First-principles data

Task: estimate the a mean-field microkinetic model on RPBE//rev-vdW-DF2 (worse than guessing on published processes) result for the Mo(PhMe)2/O₃ thermal ALD process for Mo on Mo(110) (doses: 10 Pa for 2 s then 100 Pa for 10 s, with 5 s purges) (remark: this model missed its lab check; depends on steps whose barriers are unknown; the model has no sink for the precursor's carbon, so any that stays limits growth; saturation is unsure, as dense layers rebuild the surface; no growth of Mo, with solid Mo4O11 favoured; that may be false, as this functional puts deposition too far uphill).
Answer: net Mo gain per ALD cycle at a substrate temperature of 100 °C 0.00 atoms/nm², net Mo gain per ALD cycle at a substrate temperature of 200 °C 0.00 atoms/nm² and net Mo gain per ALD cycle at a substrate temperature of 300 °C 0.00 atoms/nm²